First-principles data

crystal  symmetry  method  RPA heat of formation per unit mass [kJ/g]
zinc-blende CdSe  -  derived from the RPA on formation and cohesion (on r²SCAN's orbitals)  0.732
YTcI  R-3m  derived from the RPA on formation and cohesion (on r²SCAN's orbitals)  0.749
Fe5Co3  Im-3m  derived from the RPA on formation and cohesion (on r²SCAN's orbitals)  0.239
Hf3Se4  Cmmm  derived from the RPA on formation and cohesion (on r²SCAN's orbitals)  0.976
Nb3AlC2  P63/mmc  derived from the RPA on formation and cohesion (on r²SCAN's orbitals)  1.150